Simulation summary

monoclinic Yb2CrO6 in C2/c, no. 15 | r2SCAN (remark: the magnetic order is undecided) | maximum on-site magnetic moment 0.91 μB | volume magnetization μ0M 0.22 T | min(E_non-FM) − EFM 0.0 meV per magnetic atom
CoGeSb in P21/c | r2SCAN (remark: the magnetic order is undecided) | maximum on-site magnetic moment 0.62 μB | volume magnetization μ0M 0.00 T | absolute spin polarisation at the Fermi level 0.00 % | min(E_non-FM) − EFM -2 meV per magnetic atom
rhombohedral Eu3Sc4O9 in R3, no. 146 | r2SCAN | maximum on-site magnetic moment 6.70 μB | volume magnetization μ0M 1.13 T | min(E_non-FM) − EFM 4.4 meV per magnetic atom
Mn3Ga2Al in Cmmm | r2SCAN | maximum on-site magnetic moment 3.38 μB | volume magnetization μ0M 0.00 T | absolute spin polarisation at the Fermi level 0.00 % | min(E_non-FM) − EFM -61 meV per magnetic atom
cubic Dy2Mn2O7 in Fd-3m, no. 227 | r2SCAN (remark: 4f moments left out) | maximum on-site magnetic moment 2.58 μB | volume magnetization μ0M 0.58 T | min(E_non-FM) − EFM 1 meV per magnetic atom
cubic Ca3Ga in Pm-3m, no. 221 | r2SCAN | maximum on-site magnetic moment 0.27 μB | volume magnetization μ0M 0.08 T | absolute spin polarisation at the Fermi level 47 % | min(E_non-FM) − EFM 20 meV per magnetic atom
monoclinic Mg3V2O5 in C2/m, no. 12 | r²SCAN+U | maximum on-site magnetic moment 2.18 μB | volume magnetization μ0M 0.00 T | min(E_non-FM) − EFM -204 meV per magnetic atom
Ba6Mo5O20(AsO4) in P-1 | r²SCAN+U (remark: the magnetic order is undecided) | maximum on-site magnetic moment 0.46 μB | volume magnetization μ0M 0.02 T | min(E_non-FM) − EFM 0.0 meV per magnetic atom
trigonal Ba5Mo4O15 in P-3m1, no. 164 | r2SCAN | maximum on-site magnetic moment 0.77 μB | volume magnetization μ0M 0.00 T | absolute spin polarisation at the Fermi level 0.00 % | min(E_non-FM) − EFM -41 meV per magnetic atom
tetragonal SrLa3Al4O12 in P4/mmm, no. 123 | r2SCAN (remark: the magnetic order is undecided) | maximum on-site magnetic moment 0.19 μB | volume magnetization μ0M 0.05 T | absolute spin polarisation at the Fermi level 61 % | min(E_non-FM) − EFM 0.0 meV per magnetic atom
trigonal TlSnNb2S4 in P-3m1, no. 164 | r²SCAN+rVV10 (remark: the magnetic order is undecided) | maximum on-site magnetic moment 0.14 μB | volume magnetization μ0M 0.02 T | absolute spin polarisation at the Fermi level 19 % | min(E_non-FM) − EFM 0.0 meV per magnetic atom
GdGaAl34N36 in P3m1 | r2SCAN (remark: the magnetic order is undecided) | maximum on-site magnetic moment 6.79 μB | volume magnetization μ0M 0.11 T | min(E_non-FM) − EFM 0.0 meV per magnetic atom
Ta3Co2Ir9Zn4 in Cmmm | r2SCAN | maximum on-site magnetic moment 1.50 μB | volume magnetization μ0M 0.00 T | absolute spin polarisation at the Fermi level 0.00 % | min(E_non-FM) − EFM -21 meV per magnetic atom
monoclinic MnGa15As15Se in Cm, no. 8 | r2SCAN | maximum on-site magnetic moment 4.10 μB | volume magnetization μ0M 0.00 T | min(E_non-FM) − EFM -2 meV per magnetic atom
triclinic NaCmGe38Se8S32 in P-1, no. 2 | r2SCAN (remark: the magnetic order is undecided) | maximum on-site magnetic moment 6.66 μB | volume magnetization μ0M 0.05 T | min(E_non-FM) − EFM 0.0 meV per magnetic atom
La5Tl3 in P4/ncc | r2SCAN | maximum on-site magnetic moment 0.11 μB | volume magnetization μ0M 0.01 T | absolute spin polarisation at the Fermi level 18 %
monoclinic LiMnPd14S16 in C2, no. 5 | r2SCAN | maximum on-site magnetic moment 3.83 μB | volume magnetization μ0M 0.00 T | min(E_non-FM) − EFM -3 meV per magnetic atom
monoclinic PbCu2O3 in C2/m, no. 12 | r²SCAN+U+rVV10 | maximum on-site magnetic moment 0.69 μB | volume magnetization μ0M 0.00 T | min(E_non-FM) − EFM -11.4 meV per magnetic atom
rhombohedral La3Cu5 in R-3m, no. 166 | r2SCAN (remark: the magnetic order is undecided) | maximum on-site magnetic moment 0.14 μB | volume magnetization μ0M 0.03 T | absolute spin polarisation at the Fermi level 0.00 %
Cu6PtO8 in Immm | r2SCAN | maximum on-site magnetic moment 0.57 μB | volume magnetization μ0M 0.00 T | absolute spin polarisation at the Fermi level 87 %
cubic Ce3Pd4H12 in Im-3m, no. 229 | r2SCAN (remark: the magnetic order is undecided) | maximum on-site magnetic moment 0.97 μB | volume magnetization μ0M 0.00 T | absolute spin polarisation at the Fermi level 0.00 %
orthorhombic Ti2CrSi6 in C222, no. 21 | r2SCAN | maximum on-site magnetic moment 0.99 μB | volume magnetization μ0M 0.00 T | absolute spin polarisation at the Fermi level 0.00 % | min(E_non-FM) − EFM -22 meV per magnetic atom
orthorhombic (VO)2P2O7 in Pbcn, no. 60 | r²SCAN+U | maximum on-site magnetic moment 0.73 μB | volume magnetization μ0M 0.00 T | min(E_non-FM) − EFM -5 meV per magnetic atom
tetragonal Th2PaP4 in I-42d, no. 122 | r2SCAN | maximum on-site magnetic moment 0.53 μB | volume magnetization μ0M 0.06 T | absolute spin polarisation at the Fermi level 71 % | min(E_non-FM) − EFM 16.8 meV per magnetic atom
orthorhombic Cd31TcTe24Se8 in Cmm2, no. 35 | r²SCAN+rVV10 | maximum on-site magnetic moment 3.36 μB | volume magnetization μ0M 0.00 T | min(E_non-FM) − EFM -2 meV per magnetic atom
GdMg11Si12O36 in Pmm2 | r2SCAN | maximum on-site magnetic moment 7.05 μB | volume magnetization μ0M 0.00 T | min(E_non-FM) − EFM -2 meV per magnetic atom
3R-NbS2 in R3m, no. 160 | r²SCAN+rVV10 | maximum on-site magnetic moment 0.43 μB | volume magnetization μ0M 0.00 T | min(E_non-FM) − EFM -8 meV per magnetic atom
rhombohedral Fe7Ir6Sb7 in R3, no. 146 | r2SCAN | maximum on-site magnetic moment 3.28 μB | volume magnetization μ0M 0.54 T | absolute spin polarisation at the Fermi level 20 % | min(E_non-FM) − EFM -10 meV per magnetic atom
CsTi2W7Si18N36 in P-6m2 | r2SCAN (remark: the magnetic order is undecided) | maximum on-site magnetic moment 0.13 μB | volume magnetization μ0M 0.01 T | absolute spin polarisation at the Fermi level 26 %
tetragonal VW12Pb in P4/nmm, no. 129 | r2SCAN (remark: the magnetic order is undecided) | maximum on-site magnetic moment 1.41 μB | volume magnetization μ0M 0.03 T | absolute spin polarisation at the Fermi level 2 % | min(E_non-FM) − EFM 1 meV per magnetic atom
triclinic GdBeBO4 in P1, no. 1 | r2SCAN (remark: the magnetic order is undecided) | maximum on-site magnetic moment 6.87 μB | volume magnetization μ0M 0.00 T | min(E_non-FM) − EFM -1 meV per magnetic atom
hexagonal Sr2LaIn4B4N4 in P-6m2, no. 187 | r2SCAN (remark: the magnetic order is undecided) | maximum on-site magnetic moment 0.04 μB | volume magnetization μ0M 0.03 T | absolute spin polarisation at the Fermi level 58 %